Formula  Space group  Case  Functional  Remark  Result
reaction of [TiO(OH)₄]²⁻ with C₄H₆O₅ in water to give [Ti(C₄H₃O₅)(OH)₃]²⁻ plus 2 H₂O  -  ligand, in any protonation state: L-malate  PBE0-D3(BJ)/SMD//B3LYP-D4 with no outer waters  not checked against measurements, and ωB97M-V/SMD's mean absolute error on binding constants is 9.3 log units  log10 equilibrium constant (25 °C) 25.9
gaseous RuH2Cl  -  name: chlorodihydridoruthenium  binary-encounter-Bethe (BEB) theory on G0W0 levels//ωB97X-D3(BJ)  not checked against measurements; a species has a lower, rearranged form  total electron ionization cross section at 10 eV 0.208 Å²; total electron ionization cross section at 12 eV 0.808 Å²; total electron ionization cross section at 15 eV 2.66 Å²; total electron ionization cross section at 20 eV 5.36 Å²; total electron ionization cross section at 30 eV 8.58 Å²; total electron ionization cross section at 50 eV 10.8 Å²
hexagonal lanthanum oxide  P-3m1, trigonal  N_O, N↑ − N↓ equivalent to 2 μB at q = +3 and 1 μB at q = +2  HSE06  one charge is never the lowest (negative U); from an extrapolated curve; such barriers missed their lab check, and real ones can be far lower  classical electron trapping barrier from configuration-coordinate potential energy curves, defect charge +3 before capture 1.36 eV
amorphous In-Ga-O with In:Ga = 1:2  -  O atom (bonded to 2 In and 2 Ga at 2.00 to 2.39 Å), sample 4, generated by quenching, no defect introduced  r2SCAN  such values missed their lab check; a learned potential made the glass  ¹⁷O QCC (C_Q) -2.10 MHz; η (EFG) 0.70
In diffusion along the coincidence interface of Cu(111) with Ru(0001)  -  matched at 13:12 surface cells, rotated by 16.1°, Ru strained by -2.7% and -2.7%  r2SCAN  this method missed its lab check; an idealized interface  substitutional In energy relative to the most stable In site there 0.00 eV; energy of the In_Cu–V_Cu pair relative to the most stable In state there 0.54 eV
2H-WS2  P63/mmc  Nb on W's site next to interstitial H, 2H polytype, at the measured lattice, charge 0, C2v symmetry, local vibrational mode: the 4th highest of 5, mostly of atoms other than the defect's H, in a phonon gap  r2SCAN  -  fraction of the mode's kinetic energy on a Nb atom 1.90 Å from the defect's H atom 0.38; greater of the fractional contributions to the mode kinetic energy from the 2 W neighbours 1.83 Å away from the H of the defect 0.14; fraction of the mode's kinetic energy on a W atom 1.83 Å from the defect's H atom (smaller fraction of 2 such atoms) 0.13; squared amplitude of the normalized mass-weighted eigenvector on a nearby S atom (larger value of 2 such atoms) 0.08; fraction of the mode's kinetic energy on a nearby S atom (smaller contribution of 2 such atoms) 0.08
the reaction BH3* + F* → BH2* + HF* on Ru(0001) precovered with 11.8 F per nm²  -  1.02 nm² cell  rev-vdW-DF2  this method missed its lab check on clean surfaces' barriers; only an estimate, as no saddle converged  ΔE‡ from the separately adsorbed reactants 1.53 eV
tungsten carbide  P-6m2, hexagonal  WC prototype, uniaxial deformation normal to the (11-20) plane, zero transverse strain  r2SCAN  -  in-plane normal stress σ_[0001] at σ_max (+ for tension) 20.0 GPa; in-plane normal stress component orthogonal to [0001] at the stress maximum (positive if tensile) 35.1 GPa; shortest W–C bond length at peak stress among bonds present in the unstrained crystal 2.18 Å; maximum W–C bond length at peak stress (bonds as defined in the unstrained crystal) 2.49 Å
rutile germanium dioxide  -  Ir_Ge, charge +1, spin 1, about D2h symmetry, nucleus: O with 2 Ge at 1.91 Å and 1 Ir at 1.92 Å, 1.92 Å from the atom with the most spin, mean of 2 alike  DD-PBE0 on HSE06 geometries  -  isotropic ¹⁷O hyperfine constant A_iso -3.27 MHz; ¹⁷O anisotropic HFCC A_aniso (A∥ = A_iso + 2A_aniso) -7.78 MHz; electric quadrupole interaction constant eQV_zz/h of O-17 7.01 MHz; integrated spin magnetization in the atom's Voronoi volume 0.123 electrons
monoclinic hafnium oxide  P2₁/c, monoclinic  (N_O + V_O) complex, first O site 4-coordinate by Hf, mean 2.20 Å, second O site 3-coordinate by Hf, mean 2.08 Å, spin-only moments 1 μB (charge 0) and 0 μB (charge -1), charge -1 in a higher-lying local minimum  r2SCAN  such values missed their lab check  lattice relaxation energy in charge state 0, starting from the relaxed structure of charge state -1 0.97 eV; HR factor, q = 0, starting at the q = -1 geometry 32; ħΩ (charge 0, 0/-1 configuration coordinate) 24 meV; lattice relaxation energy in charge state -1, starting from the relaxed structure of charge state 0 0.88 eV; HR factor, q = -1, starting at the q = 0 geometry 29; ħΩ (charge -1, 0/-1 configuration coordinate) 23 meV
slab model of the orthorhombic Pca21 ZrO₂ (001) surface (free-standing, 6 cation layers)  -  polar c axis, 1×2 cell, 2 OH⁻ on the P+ face and 2 H⁺ on the P− face, 2 Ga_Zr + 1 V_O per 53 Å² cell, Ga in the outermost cation layer of the P− face  r²SCAN+rVV10  not checked against measurements; sensitive to the arrangement of H  vacuum-level offset of the doped film minus that of the undoped film (positively polarized surface relative to negatively polarized surface) 0.17 eV
Ti₂CN  I4₁/amd, tetragonal  vacancy-mediated Li diffusion, alloy with ordered site occupancy, diffusing atom at a Ti lattice site, forming a pair with a missing Ti atom  RPBE on r²SCAN geometries  not checked against measurements  solute–vacancy binding enthalpy at 0 K (positive when the pair is bound) -0.12 eV
surface-hydroxylated anatase TiO₂(001) (4.7 OH_t/nm²)  -  N atom (in C10H31N5Ta; bonded to H, 2 C and Ta) of reacted Ta(NMe2)5 (turned into C10H31N5Ta (with H from the slab, on O)), at a coverage of 0.78/nm²  HSE06 ΔSCF on r²SCAN+rVV10 geometries  its lab check passed, but had no case like this; the real surface's full reconstruction is left out; other products may be lower  EB(N 1s) (adsorbate-free surface E_vac = 0, calibrated to one experimental line) 405.00 eV
bixbyite In2O3  Ia-3  C on O's site, net spin 1 μB at charge +3 and 0 μB at charge +2  r2SCAN  it has rearranged away from the named sites; a lower state was found; one charge is never the lowest (negative U); such values missed their lab check  lattice relaxation energy in charge state +3, starting from the relaxed structure of charge state +2 0.81 eV; HR factor, q = +3, starting at the q = +2 geometry 49; ħΩ (charge +3, +3/+2 configuration coordinate) 13 meV; ħΩ (charge +2, +3/+2 configuration coordinate) 16 meV
monoclinic zirconia  -  Fe_Zr, N↑ − N↓ equivalent to 5 μB at q = +1 and 4 μB at q = 0  r2SCAN  the spin is unsure; from an extrapolated curve; such barriers missed their lab check, and real ones can be far lower  classical electron trapping barrier from configuration-coordinate potential energy curves, defect charge +1 before capture 2.47 eV
bare GaAs(110) surface  -  N atom (bonded to 2 C and Zr; one of 2 alike) of intact adsorbed ZrCp(NMe2)3, at a coverage of 0.74/nm²  r²SCAN+rVV10  -  interatomic distance between bonded N and C atoms 1.45 Å; interatomic distance between bonded N and Zr atoms 2.08 Å; z − z(top heavy atom of the adsorbate-free surface) 4.7 Å
amorphous Ga-Zn-O with Ga:Zn = 5:1  -  O atom (bonded to 2 Ga and 1 Zn; 3.65 Å from the defect) at an O vacancy (charge 0; the missing O was bonded to 3 Ga; nearest metals Ga at 1.2 Å, Ga at 1.7 Å, Ga at 2.6 Å, Ga at 3.1 Å and Ga at 3.1 Å)  r2SCAN  such values missed their lab check; a learned potential made the glass; includes a lasting rearrangement of the glass  ¹⁷O QCC (C_Q) 5.36 MHz; η (EFG) 0.36
bare Ta(110) surface  -  ordered monolayer of the sulfonic acid C12H26O3S (R-SO3H → RSO3* + ½ H2, R = dodecyl), surface density 3.72 molecules per nm², 2 in each cell  r²SCAN+rVV10 on rev-vdW-DF2 geometries  not checked against measurements  energy change per molecule on reaction of the gas with the uncoated surface (negative if energy is released) -3.72 eV; Φ_bare 5.01 eV
titanium disilicide  Cmcm, orthorhombic  vacancy-mediated Co diffusion, substituting for Ti, with an Ti vacancy partner, cell setting a < c < b  r2SCAN  this method missed its lab check; an upper bound; a lower path may be missing  Ea for diffusion at constant cv 3.72 eV
B3 aluminum phosphide  -  Znᵢ, net charge +2 per defect, number density 1 x 10^20/cm^3, scattering by free charge carriers excluded  HSE06 (partly with r²SCAN force constants) + T-matrix and Boltzmann transport  the same calculation in r2SCAN missed its lab check on dopants that give free carriers; the defect's scattering is probably a little low  lattice thermal conductivity κL at room temperature for a boundary mean free path of 20 nm 9.64 W/(m K); lattice thermal conductivity κL at room temperature for a boundary mean free path of 100 nm 17.6 W/(m K); lattice thermal conductivity κL at room temperature for a boundary mean free path of 1000 nm 28.5 W/(m K)
initially clean TiN(100) with 5.6 H atoms added per nm²  -  recoil ejection of TiH from the surface, simulated at 0 K in a 0.71 nm² cell, one trajectory: TiH (4 Ti-N and 1 Ti-H bonds to the surface, Ti 2.19 Å below the highest atom) kicked as a whole along the outward normal with 8.847 eV  r²SCAN molecular dynamics  -  peak force opposing TiH ejection 3.60 eV/Å; outward normal displacement Δz of TiH at the force maximum 1.33 Å; TiH desorption angle, measured from the normal as it comes clear 25 °; lateral KE of the ejected TiH as it comes clear 0.14 eV; kinetic energy of TiH in its center-of-mass frame as it clears the surface 0.01 eV; slab kinetic energy at the moment of TiH escape 0.55 eV
a-In–Ga–Zn–O with cation ratio In:Ga:Zn = 3:2:1  -  O atom (bonded to 3 In; 3.22 Å from the defect) at an O vacancy (charge 0; the missing O was bonded to 3 In and 1 Ga; nearest metals In at 1.9 Å, In at 2.1 Å, In at 2.4 Å, Ga at 2.4 Å and Ga at 3.7 Å)  HSE06 on r²SCAN geometries  such values missed their lab check; a learned potential made the glass; it may ionize in a larger cell  ¹⁷O QCC (C_Q) 4.74 MHz
gaseous ZrF4(thf)  -  name: tetrafluoro(tetrahydrofuran)zirconium  binary-encounter-Bethe (BEB) theory on G0W0 levels//ωB97X-D3(BJ)  not checked against measurements  kiz (Maxwellian, Te = 2 eV) 1.2e-16 m³/s; kiz (Maxwellian, Te = 3 eV) 1.6e-15 m³/s; kiz (Maxwellian, Te = 5 eV) 1.5e-14 m³/s; kiz (Maxwellian, Te = 10 eV) 1e-13 m³/s
a-In–Ga–Zn–O with cation ratio In:Ga:Zn = 1:1:2  -  O atom (bonded to 2 In, 1 Ga and 1 Zn; 3.88 Å from the defect) at an O vacancy with one H 2.2 Å away (charge -1; as H on metal; the missing O was bonded to 2 Ga and 1 Zn; the metals nearest to the vacant site are Ga at 1.6 Å, Zn at 1.7 Å, Ga at 2.7 Å, Zn at 3.1 Å and Zn at 3.2 Å)  LAK on r²SCAN geometries  such values missed their lab check; a learned potential made the glass; metals trap two of the electrons, and in HSE06 such forms are almost never as stable as charge +1; includes a lasting rearrangement of the glass  ¹⁷O QCC (C_Q) 2.90 MHz